{"compound": "Ge6 Si5 Sn1", "space_group": "P3m1", "method": "DFT (PBEsol)", "volume per atom [A^3/atom]": 22.5}
{"compound": "Ag2 F6 Pt1", "space_group": "P3̄m1", "method": "PET-MAD-S 1.6+D3(BJ) (machine-learned potential)", "volume per atom [A^3/atom]": 12.6}
{"compound": "S3 Se3 Sn2 Ti1", "system": "two-dimensional structure, +1% uniaxial strain along a shortest lattice vector, other dimensions held", "method": "r2SCAN meta-GGA", "computed E_gap [eV]": 0.37}
{"compound": "Ag1 K5 Se3", "space_group": "P6̄2m", "method": "PBE+D3", "remark": "doubtful", "hole effective mass (harmonic mean over directions) [m0]": 4.038}